Formula & Symmetry & System & Method & Remark & Result \\
\hline
Ba2Ag2Se3 & P-1 & Ni substituting for Ag (site 2 of 2), 1 in 8 & r2SCAN+rVV10 & doubtful: it includes the strain energy of another functional's geometry & substitution energy 0.92 eV \\
Al$_{2}$AsBi (110) & I$\bar{4}$2d & t$_{film}$ = 4.3 Å & DFT-LDA & - & electron affinity 3.74 eV \\
CaCu2O3 & Pmmn & Co substituting for Ca, 1 in 8 & r2SCAN+rVV10 & doubtful & net spin moment of the cell 1.658 μB \\
Mo$_{6}$C$_{2}$AsP & Amm2 & - & r²SCAN & doubtful: the cell and its end members may not have kept one structure & energy of mixing from Mo3CAs and Mo3CP in the Cmcm structure 7.915 meV/atom \\
FrRbK$_{2}$Br$_{3}$Cl & Pm & - & GGA-PBEsol & - & volume 38.5 Å³/atom \\
Ru2Ir3Zn & P4/mmm & - & GGA-PBEsol & - & bulk modulus 300 GPa \\
Rb$_{2}$AuCl (10$\bar{1}$0) & R$\bar{3}$m & t$_{film}$ = 5.4 Å & HSE & - & ionization energy 4.67 eV \\
MgCdSSe (010) & Pm & t$_{film}$ = 14.6 Å & r²SCAN & - & surface energy 0.50 J/m2 \\
Sc5Rh4Sn & P4/mmm & - & GGA-PBEsol & - & elastic constant C33 182.1 GPa; elastic constant C44 45.88 GPa; Poisson's ratio (Hill average) 0.311; longitudinal speed of sound in a polycrystal 5.142 km/s; transverse speed of sound in a polycrystal 2.693 km/s; elastic Debye temperature 346.1 K \\
InBiO2 & P63/mmc & - & HISS & - & calculated band gap 0.00 eV \\
NaCdPS$_{4}$ (100) & I$\bar{4}$ & t$_{film}$ = 9.6 Å & HSE & - & electron affinity 2.94 eV \\
YPdCd & P$\bar{6}$2m & - & r²SCAN & - & density of states within about 0.4 eV of the Fermi level 0.665 states/eV per atom \\